Calculated properties

rev-vdW-DF2 predicts that SiCl4(ads) on PtSi(011) (b < a < c setting) with outermost Si layer has a longest Cl-Si bond length within the adsorbate of 2.04 Å.

rev-vdW-DF2 predicts that SiHCl3 adsorbed on Si-terminated C49-TiSi2(021) (axes a < c < b) has a longest Cl-Si bond length within the adsorbate of 2.05 Å and a Si-H bond length within the adsorbate of 1.48 Å.